DFT results

GGA-PBEsol run on TiSi2 (Fddd), randomly placed In atoms on Si sites, 2.9 per 100 lattice sites, or 4% of the Si sites finished: smallest nearest-neighbour separation between indium atoms = 2.70 Å, minimum interatomic distance r_min for In-Ti pairs = 2.64 Å, minimum interatomic distance r_min for In-Si pairs = 2.59 Å, smallest nearest-neighbour separation between titanium atoms = 2.96 Å, minimum interatomic distance r_min for Ti-Si pairs = 2.46 Å, smallest nearest-neighbour separation between silicon atoms = 2.44 Å